Simulation summary

When Mo2O5 in Pnna, no. 52 is calculated with r2SCAN+U, the shear modulus is 26 GPa and the Young's modulus is 65 GPa.

We ran r²SCAN on Ti3Ta3N5 in P63mc and found that its shear modulus is 162.4 GPa and its Young's modulus is 414 GPa.

When AlScO3 in R-3, no. 148 is calculated with r²SCAN, the shear modulus is 106 GPa and the Young's modulus is 274 GPa. When AlScO3 (perovskite, Pnma) is measured, the shear modulus is 140 GPa (isotropic aggregate).

We ran r2SCAN+U on CoF3 in I41/a and found that its shear modulus is 34 GPa and its Young's modulus is 83 GPa.

We ran r²SCAN on Sc3N in P-3m1, no. 164 and found that its shear modulus is 51 GPa and its Young's modulus is 127 GPa.

We ran r²SCAN on CsGeI3 in P2_12_12_1, no. 19 and found that its shear modulus is 5 GPa and its Young's modulus is 13 GPa.

When Ni3MoTi4 in Cmmm, no. 65 is calculated with r²SCAN, the shear modulus is 45.5 GPa and the Young's modulus is 125 GPa.

When CoFeMn in P-3m1, no. 164 is calculated with r²SCAN, the shear modulus is 78 GPa and the Young's modulus is 199 GPa.

We ran r²SCAN on CrV2O7 in C2/c and found that its shear modulus is 88 GPa and its Young's modulus is 223 GPa.

We ran r²SCAN on MgZnS2 in I-42d and found that its shear modulus is 27 GPa and its Young's modulus is 71 GPa.

When K4Ag3SnF14 in R-3m is calculated with r²SCAN, the shear modulus is 13 GPa and the Young's modulus is 35 GPa.

When TcTiO4 in I-4m2, no. 119 is calculated with r2SCAN+U, the shear modulus is 62 GPa and the Young's modulus is 166 GPa.

When Cu4Y3 in Immm, no. 71 is calculated with r²SCAN, the shear modulus is 15 GPa and the Young's modulus is 43 GPa.

We ran r2SCAN+rVV10 on CrSeAt in Pmmn, no. 59 and found that its shear modulus is 20 GPa and its Young's modulus is 49 GPa.

We ran r²SCAN on Ru3H in P-3m1, no. 164 and found that its shear modulus is 210 GPa and its Young's modulus is 518 GPa.

When MnO2 in Fd-3m, no. 227 is calculated with r2SCAN+U, the shear modulus is 75 GPa and the Young's modulus is 185 GPa.

When NiWP in P-62m, no. 189 is calculated with PBEsol, the shear modulus is 98 GPa and the Young's modulus is 264 GPa.

We ran r²SCAN on ZrO2 in C2/m, no. 12 and found that its shear modulus is 38 GPa and its Young's modulus is 102 GPa. In the lab, ZrO2 (monoclinic, P21/c) shows a shear modulus of 97 GPa (polycrystal, extrapolated to zero porosity). In the lab, ZrO2 (phase not stated) shows a Young's modulus of 200 GPa.

When MgB12H10 in Imma, no. 74 is calculated with r²SCAN, the shear modulus is 12 GPa and the Young's modulus is 30 GPa.

When Si2O3F2 in P6mm, no. 183 is calculated with r²SCAN, the shear modulus is 20 GPa and the Young's modulus is 52 GPa.

When FePdAs2Se2 in P21 is calculated with r²SCAN, the shear modulus is 85 GPa and the Young's modulus is 208 GPa.

We ran r²SCAN on IrMnB in Pmc2_1, no. 26 and found that its shear modulus is 104 GPa and its Young's modulus is 270 GPa.

When MgLiNaS2 in P3m1, no. 156 is calculated with r2SCAN+rVV10, the shear modulus is 25 GPa and the Young's modulus is 63 GPa.

When Mn2La3C3 in I4/mmm, no. 139 is calculated with r²SCAN, the shear modulus is 47 GPa and the Young's modulus is 119 GPa.

We ran PBEsol on SnV2C MAX phase and found that its shear modulus is 79 GPa and its Young's modulus is 201 GPa.

When spinel Mn2TiO4 in Fd-3m is calculated with r2SCAN+U, the shear modulus is 61 GPa and the Young's modulus is 163 GPa.

When Ga2Pt in Pnma, no. 62 is calculated with r²SCAN, the shear modulus is 22 GPa and the Young's modulus is 62 GPa.

When Ti3GaN2 in P6_3/mmc, no. 194 is calculated with r²SCAN, the shear modulus is 128 GPa and the Young's modulus is 314 GPa.

When Zn4P2S in P4_2/nmc, no. 137 is calculated with r2SCAN+rVV10, the shear modulus is 41 GPa and the Young's modulus is 105 GPa.

We ran PBEsol on Al4Ga4Fe7 in P-43m, no. 215 and found that its shear modulus is 88 GPa and its Young's modulus is 226 GPa.

When Na3HfWO5 in C2/m is calculated with r2SCAN+U, the shear modulus is 56 GPa and the Young's modulus is 142 GPa.

When SrNaP in P-62m, no. 189 is calculated with r²SCAN, the shear modulus is 32 GPa and the Young's modulus is 75 GPa.